Computed values

crystal  system  theory  remark  result
gas-phase reaction Ag(Me-amd) + H2O → Ag(OH) + HMe-amd  Me-amd: N,N'-dimethylacetamidinato  ωB97M(2)//PBE0-D3(BJ)  not checked against measurements; the saddle lies below the separated products; the reactants first form a complex; the barrier from the reactants' complex may be much higher  activation enthalpy at 298 K (one step, from separated reactants) -63.5 kJ/mol
hydrogenated amorphous carbon (a-C:H) with 36% H (modelled as C96H54)  one CO2 molecule, at one cell's lowest site, centred 2.69 Å from the nearest atom of the undisturbed glass, closest contact O to H 2.46 Å, at rest  r2SCAN+rVV10  the glass is a bond-switching model; for the intact gas, which may also react with the glass  harmonic wavenumber of the guest with the glass held still (7th highest mode) 80 cm-1; harmonic wavenumber of the guest with the glass held still (8th highest mode) 70 cm-1; harmonic wavenumber of the guest with the glass held still (9th highest mode) 40 cm-1